DFT results

hexagonal HfZr intermetallic (P6̄m2, #187), -4.5% biaxial strain in the (0001) plane; PET-OMAD-S (machine-learned potential); lowest optical phonon at the zone centre (negative if imaginary) 51.36 cm⁻¹
orthorhombic gold aluminum fluoride (AuAlF₄) (Cmmm, #65); SevenNet-0+D3(BJ) (machine-learned potential); lowest optical phonon at the zone centre (negative if imaginary) -81.00 cm⁻¹
Ti2SiGe (C2/m), -1% biaxial strain in the (001) plane; PBE; lowest optical phonon at the zone centre (negative if imaginary) 49.61 cm⁻¹
tetragonal tin niobium titanium oxide (Sn₂NbTiO₆) (I4mm, #107); SevenNet-0 (machine-learned potential) (remark: doubtful: it relaxed to a cell whose proportions differ from the given one's by over 8%); lowest optical phonon at the zone centre (negative if imaginary) 54.13 cm⁻¹